First-principles data

1. cesium hexaiodostannate(IV) double perovskite, under uniaxial strain of -2% in the [111] direction: HSE06@PBE calculated smallest direct gap 0.923 eV
2. monoclinic Sn2CSiO8 (C2, No. 5), +1% equibiaxial strain in (100): mBJ electron effective mass 0.82 m_e
3. trigonal Ga2AlLi2As (P3m1, No. 156), +3% equibiaxial strain in (10-10): PBEsol volume 18.6 Å³/atom
4. LiCd5O3F5 (R3m): HSE06@PBE calculated band gap 2.27 eV
5. rhombohedral Zn7Nb6 (R-3m, No. 166), -1.5% equibiaxial strain in (0001): SevenNet-0 (machine-learned potential) volume 15.7 Å³/atom
6. orthorhombic MnAsS (Pnma, No. 62): PBE (remark: not the ground state) density of states within about 0.4 eV of the Fermi level 0.418 states/eV per atom, spin polarisation near the Fermi level 19.76 %, largest spin moment on one atom 3.701 μB
7. rhombohedral KCsCl2 (R-3m, No. 166), pressure: 4 GPa: r2SCAN calculated smallest direct gap 5.929 eV
8. hexagonal VTaN2 (P-6m2, No. 187): SCAN density of states within about 0.2 eV of the Fermi level 0.064 states/eV per atom
9. PdTaNbSe6 (Cm), -0.75% biaxial strain in the (001) plane: r²SCAN+rVV10 lattice constant a 12.52 Å, lattice constant b 3.357 Å, lattice constant c 10.49 Å, density 7.172 g/cm³, mean distance to the nearest neighbour 2.526 Å, shortest distance from Ta to its first shell of neighbours 2.595 Å
10. rhombohedral Pd4MnMgLi2 (R-3m, No. 166), -2.4% equibiaxial strain in (0001): PBEsol calculated band gap 0.00 eV
11. hexagonal indium(III) nitride: HSE06 calculated smallest direct gap 0.574 eV [experiment: band gap 0.7 eV (wurtzite, 298 K, approximate)]
12. BaPO2I (Cmcm): optB88-vdW calculated band gap 1.92 eV